With r²SCAN, we obtain for the HfAlTe3(01-15) surface (space group R-3) a surface energy of 0.1 J/m².

With r²SCAN, we obtain for the (210) surface of BeAl2O4 (space group Fd-3m) a surface energy of 2.1 J/m².

Calculations on the PdCsH3(015) surface (space group Immm) with r2SCAN+rVV10 yield a surface energy of 0.3 J/m².

Calculations on the Si16BC14N(104) surface (space group P-42m) with r²SCAN (remark: may be polar) yield a surface energy of 3.1 J/m².

With r²SCAN, we obtain for the TiSc4O8(011) surface (space group Amm2) a surface energy of 0.9 J/m².

With r2SCAN+rVV10, we obtain for the Be2TeSe(103) surface (space group I-42d) a surface energy of 0.8 J/m².

Calculations on the V2Ba2TlCsO8(01-11) surface (space group P3) with r²SCAN (remark: perhaps lowered by a distortion) yield a surface energy of 0.4 J/m².

Calculations on the wurtzite-derived MoZn3N4(010) surface with r²SCAN yield a surface energy of 1.0 J/m².

Calculations on the AlBe2PSe2(10-10) surface (space group P6_3mc) with r²SCAN yield a surface energy of 0.5 J/m².

Calculations on the AuKH3(201) surface (space group Cmmm) with r2SCAN+rVV10 yield a surface energy of 0.2 J/m².

Calculations on the V3Ta2Si(0001) surface (space group P6_3/mmc) with r²SCAN yield a surface energy of 2.9 J/m².

Calculations on the AlInY4Si4(310) surface (space group P4/m) with r²SCAN yield a surface energy of 1.1 J/m².

Calculations on the Fe2CoN3(010) surface (space group Imm2) with r²SCAN yield a surface energy of 1.5 J/m².

Calculations on the PtWP(001) surface (space group Pnma) with GGA-PBEsol yield a surface energy of 1.5 J/m².

Calculations on the (310) surface of InAl4Sb5 (space group I-4) with r2SCAN+rVV10 (remark: perhaps lowered by a distortion) yield a surface energy of 0.8 J/m².

With r²SCAN, we obtain for the Cu2PmBS4(103) surface (space group I-42m) a surface energy of 0.6 J/m².

With r²SCAN, we obtain for the W3Lu2O12(100) surface (space group Pm) a surface energy of 0.4 J/m².

With r2SCAN+rVV10, we obtain for the SnMgLi2Te4(100) surface (space group I-4) a surface energy of 0.5 J/m².

Calculations on the (21-31) surface of HfTe (space group P-6m2) with r²SCAN yield a surface energy of 0.9 J/m².

Calculations on the FeErC(102) surface (space group P4_2/mmc) with r²SCAN yield a surface energy of 1.6 J/m².

Calculations on the Ga2MgSiAs4(102) surface (space group I-4) with r2SCAN+rVV10 (remark: may be polar) yield a surface energy of 0.9 J/m².

Calculations on the CoTaHf(332) surface (space group P4/mbm) (spin-restricted) with r²SCAN yield a surface energy of 2.4 J/m².

Calculations on the RhPtLiO4(101) surface (space group Imma) with r²SCAN yield a surface energy of 1.6 J/m².

With r²SCAN, we obtain for the Zr6SiB11(10-11) surface (space group P-62m) a surface energy of 2.7 J/m².

With r²SCAN, we obtain for the ZnCu2SiTeS3(001) surface (space group Cm) a surface energy of 0.4 J/m².

With r²SCAN, we obtain for the (010) surface of RaAu (space group Cmcm) a surface energy of 0.3 J/m².

With r2SCAN+rVV10, we obtain for the GaBiSe2(01-15) surface (space group R-3m) a surface energy of 0.3 J/m².

With r2SCAN+rVV10, we obtain for the BF6P(1-10) surface (space group P1) a surface energy of 0.1 J/m².

With r²SCAN, we obtain for the Ti2Bi2O7(01-11) surface (space group P3_2) a surface energy of 0.8 J/m².

Calculations on the (100) surface of TiNb2C3 (space group I41/amd) with r²SCAN yield a surface energy of 1.7 J/m².

With r²SCAN, we obtain for the NiCo2B(110) surface (space group Pnma) a surface energy of 2.5 J/m².

Calculations on the Sn3Ge5Si2O20(111) surface (space group Cmm2) with r²SCAN yield a surface energy of 1.0 J/m².